r2SCAN+SOC gives orthorhombic MgHfZrIn (Pmmm, #47) (remark: doubtful: it includes the strain energy of another functional's geometry) a mixing energy relative to MgZr₂In and MgHf₂In in the P4/mmm structure of -3.602 meV atom⁻¹.